* cubic ordered PbSe$_{0.25}$S$_{0.75}$ (Pm-3m, #221): DFT-LDA E$_{mix}$ (ref. PbSe and PbS, both Fm-3m) 9.556 meV per atom